Calculated properties

ZrNp2Rb3S6 [C2/m, #12] by r2SCAN+rVV10 → mean atomic volume 26.8 Å3/atom
ZnCu2Y3 [P4/mmm, #123] by DFT (r2SCAN) → mean atomic volume 21.4 Å3/atom
AlZn2IrLa [Imm2, #44] by DFT (r2SCAN) → mean atomic volume 19.3 Å3/atom
IrLiCsF6 [P312, #149] by DFT (r2SCAN) → mean atomic volume 17.8 Å3/atom
ReMg2SrN4 [Pmn2_1, #31] by DFT (r2SCAN) → mean atomic volume 14.7 Å3/atom
Ba2AgZn [P4/mmm] by DFT (r2SCAN) → mean atomic volume 34.0 Å3/atom
HgMgCaF6 [P4_2nm, #102] by DFT (r2SCAN) → mean atomic volume 14.3 Å3/atom
CsHoSe2O8 [P-3, #147] by DFT (r2SCAN) → mean atomic volume 19.1 Å3/atom